amorphous In-Ga-Zn oxide (In:Ga:Zn = 1:4:1), O atom (bonded to 3 Ga at 1.89 Å), defect-free, quenched sample 6 | r²SCAN (remark: such values missed their lab check; a learned potential made the glass) | quadrupole coupling C_Q of ¹⁷O: 6.21 MHz | field-gradient asymmetry η: 0.24
luzonite Ga0.75Al0.25As (P-43m), Pt on the Ga site, chemically ordered alloy | r2SCAN with HSE06 band edges (remark: spin-orbit coupling matters here, and is left out; less sure for a partly filled d or f shell; may be too deep) | transition level above valence band (+1/0): 0.34 eV | transition level below conduction band (+1/0): 1.33 eV | transition level above valence band (0/-1): 0.81 eV | transition level below conduction band (0/-1): 0.86 eV
ZnInGaO4 (R3m), Pb on the Ga site, ordered host, defect in charge state +1 | r2SCAN + T-matrix (remark: not checked against measurements; the defect's scattering is probably a little low; a charged defect's resonance can depend on the cell's size; the real, disordered material conducts heat much less well) | lowest resonant phonon-scattering frequency (sharp or broad, from the scattering phase shifts): 2.3 THz
interstitial H in amorphous SnO2, 156-atom sample no. 6, Fermi level at the conduction band minimum, against ½H2 | HISS (remark: a learned potential made the glass; not checked against measurements) | formation energy at the most stable site (charge +1): -1.74 eV | formation energy at the most stable site (charge -1, counting only the hydride at -1): 0.02 eV | formation energy at the most stable site (charge -1, as a hydroxyl beside two trapped electrons): -1.20 eV
GaN, Al on the Ga site next to Be on the Ga site, charge 0, spin 1/2, about Cs symmetry, nucleus: Al with 4 N at 1.88 to 1.90 Å, part of the defect, 1.89 Å from the atom with the most spin | HSE (remark: the isotropic part lacks core polarization) | isotropic ²⁷Al hyperfine coupling a: -28.0 MHz | axial ²⁷Al hyperfine coupling b (A∥ = a + 2b): 1.14 MHz
4H-SiC(000-1) slab whose top C atoms each carry one H, etch step (*Si)3CH + OH(g) → (*Si)3C• + H2O(g) (OH• taking H), 0.98 nm² supercell | HSE06-D3(BJ)//r2SCAN+rVV10 with a ωB97M-V cluster correction (remark: r2SCAN+rVV10 missed its lab check on barriers; no saddle was found; on the hexagonally stacked one of this polytype's two terraces; semilocal DFT tends to lower or remove radicals' barriers) | overall barrier (largest rise from any state to a later one, desorption included): 0.28 eV
a-InGaZnO (In:Ga:Zn = 10:1:1), Ga atom (bonded to 5 O; 2.96 Å from the defect) at an O vacancy holding two H (charge 0; as two H on metals; the missing O was bonded to 2 Ga and 1 Zn; nearest metals Ga at 1.6 Å, Ga at 2.1 Å, Zn at 2.1 Å, Ga at 3.2 Å and In at 3.5 Å) | LAK on r2SCAN geometries (remark: such values missed their lab check; a learned potential made the glass; includes a lasting rearrangement of the glass) | quadrupole coupling C_Q of ⁷¹Ga: 25.1 MHz
β-Si3N4 (0001) facet functionalized with NH2 at 6.0/nm² and NH at 6.0/nm², N atom (in C4H12N2Sb; bonded to 2 C and Sb; one of 2 alike) of the adsorbed product of the step N-H* + Sb(NMe2)3 → N-Sb(NMe2)2* + HNMe2, adsorbate coverage of 0.67 per nm² | r2SCAN ΔSCF on r2SCAN+rVV10 geometries (remark: its lab check passed, but had no case like this; the product may have lower forms; less sure, as electrons probably drifted into a level that the hole pulls down) | core-level N 1s binding energy (from the vacuum level of the adsorbate-free surface, calibrated to one measured line): 402.23 eV | core-level N 1s binding-energy shift (relative to the substrate's own line): 1.81 eV | final-state (screening) part of the N 1s shift (relative to the substrate's own line): 0.28 eV
Mg-doped 4H-SiC (P6₃mc, 3.0×10²¹ cm⁻³, 6.25% of Si sites substituted), ordered array of neutral impurities on quasi-cubic (k) sites, 4 nearest-neighbor C, pure host's r2SCAN lattice, local symmetry 3m, spin-orbit coupling neglected | HSE06 on r2SCAN geometries (remark: not checked against measurements; another form is close in energy, and other methods may prefer it; the valence band edge is ill-defined) | shift on doping of the lowest level into which the valence band edge splits (minority spin): -0.164 eV | spectral weight of the lowest level into which the valence band edge splits (minority spin): 73 % | shift on doping of the second-lowest level into which the valence band edge splits (minority spin): 2.179 eV | spectral weight of the second-lowest level into which the valence band edge splits (minority spin): 19 %
amorphous ternary oxide containing gallium and zinc in a mole ratio of 1 to 5, O atom (neighbours Zn at 1.98 Å (which has 4 O), Zn at 2.02 Å (4 O), Zn at 2.10 Å (3 O), Zn at 2.16 Å (4 O), Zn at 2.30 Å (4 O); 2.86 Å from the defect) at an O vacancy (charge 0; the missing O was bonded to 4 Zn; nearest metals Zn at 1.5 Å, Zn at 1.5 Å, Zn at 1.9 Å, Zn at 2.4 Å and Zn at 3.4 Å), spectrum broadened by 1 eV, photon energies calibrated using the experimental ZnO peak | LAK with a full core hole on r2SCAN geometries (remark: such values missed their lab check; a learned potential made the glass) | onset of the O K-edge absorption (where the cross-section reaches 0.25 Mb): 531.33 eV | centroid of the O K-edge absorption (over 528 to 548 eV): 538.37 eV | peak energy of the O K-edge absorption (1st of 4 peaks): 534.0 eV | peak energy of the O K-edge absorption (2nd of 4 peaks): 538.1 eV | peak energy of the O K-edge absorption (3rd of 4 peaks): 542.6 eV | peak energy of the O K-edge absorption (4th of 4 peaks): 547.3 eV
amorphous ternary oxide containing gallium and zinc in a mole ratio of 5 to 1, Ga atom (bonded to 4 O; to 5 O without the defect; 3.32 Å from the defect) at interstitial H (charge -1; as a hydroxyl; nearest metals Zn at 2.5 Å, Ga at 2.5 Å, Zn at 2.6 Å, Ga at 2.8 Å and Ga at 3.0 Å) | r²SCAN (remark: not checked against measurements; a learned potential made the glass; metals trap two of the electrons; without the cell's charged background, about 0.2 eV higher per unit of positive charge; with the core hole its sign may differ) | initial-state Ga 1s binding-energy shift (relative to its element's mean in the defect-free film): -0.68 eV | initial-state Ga 1s binding-energy shift (relative to the same atom without the defect): -0.44 eV
α-cristobalite SiO2(101) with 4.9 Q³ silanols/nm², C atom (in a molecule with no bond to the surface; bonded to 3 H and N) of intact adsorbed MeNH2, adsorbate coverage of 0.61 per nm² | r2SCAN ΔSCF on r2SCAN+rVV10 geometries (remark: its lab check passed, but had no case like this) | core-level C 1s binding energy (from the vacuum level of the adsorbate-free surface, calibrated to one measured line): 291.58 eV
single Ti adatom at a densely packed step edge of W(110) | RPBE | energy at the step's foot relative to the terrace: -0.587 eV
product complex of the gas-phase protolysis Ir(EtCp)(CO)2 + HI → IrI(CO)2 + EtCpH, singlet; EtCpH: 1-ethylcyclopentadiene | PW6B95-D3(BJ)//ωB97X-D3(BJ) (remark: not checked against measurements) | enthalpy at 298 K relative to the separated reactants: -52.6 kJ/mol
Ti2AlC (P63/mmc), one Cl atom captured by the Ti monovacancy, Cl with 3 Ti neighbors, one Al vacates its site to form the antisite Al_Ti, incl. vacancy formation, μ_Cl from the HCl/H2 couple, μ_Ti from pure Ti | r2SCAN+rVV10 on rescaled r2SCAN geometries (remark: not checked against measurements) | solution energy (without zero-point energy): 2.45 eV | solution energy (with zero-point energy from r2SCAN): 2.43 eV
Ru(0001), with a quarter layer of O in hcp hollows (2×2), F atom (in F5W; bonded to W, and to Ru of the surface; one of 2 alike) of the adsorbed product of the step WF6 → WF5* + F*, coverage 0.99 per nm² | RPBE ΔSCF on r2SCAN+rVV10 geometries (remark: not checked against measurements; the product may have lower forms) | core-level F 1s binding-energy shift (relative to F bonded to W in gaseous WF6, after adding the adsorbate-free surface's work function): -3.52 eV